Calculated properties

## Sc3IrO [R-3c], (10-10)-oriented surface, 5.3 Å slab
r2SCAN+D3(BJ)-ATM results
remark: doubtful: it includes the strain energy of another functional's geometry
surface formation energy: 1.62 J/m^2

## Ag3Te2 [P-421m], (1 0 1)-oriented surface, 8.3 Å slab
HSE results
remark: doubtful: it includes the strain energy of another functional's geometry
surface formation energy: 0.18 J/m^2

## Nb2V2C3 [C2/m], (0 0 1)-oriented surface, 14.9 Å slab
SOGGA results
remark: doubtful: it includes the strain energy of another functional's geometry
surface formation energy: 2.63 J/m^2

## ZrMo2SiC4 [P3m1], (11-20)-oriented surface, 6.8 Å slab
PET-OMat-S (machine-learned potential) results
surface formation energy: 1.86 J/m^2